Calculated properties

NiAuIn2, (11-20) thin film, thickness: approx. 8 Å | DFT-PBEsol | DOS within ~0.2 eV of EF 0.445 states/eV per atom
(001) La3Co surface in #62, t_film = 9.7 Å | hybrid DFT (HSE06) | DOS within ~0.2 eV of EF 1.052 states/eV per atom
(10-11) Ta5Nb2Ni6 surface in #166, t_film = 8.3 Å | hybrid DFT (HSE06) | DOS within ~0.2 eV of EF 0.642 states/eV per atom
marcasite-type NiSe2 in Pnnm, (100) surface, 9.7 Å film | DFT (r2SCAN) | DOS within ~0.2 eV of EF 0.743 states/eV per atom
(11-20) Nb4NiInC2 surface in #187, t_film = 4.7 Å | BLYP (remark: doubtful) | DOS within ~0.2 eV of EF 0.582 states/eV per atom
(100) YAu2Ga2 surface in #139, t_film = 7.9 Å | DFT (r2SCAN) | DOS within ~0.2 eV of EF 0.562 states/eV per atom
(11-20) BaNiCu2 surface in #160, t_film = 8.3 Å | MS0 | DOS within ~0.2 eV of EF 0.521 states/eV per atom
AuSn4, (001) thin film, thickness ~10 Å, In replacing the outermost Sn atoms | optB86b-vdW | DOS within ~0.2 eV of EF 0.531 states/eV per atom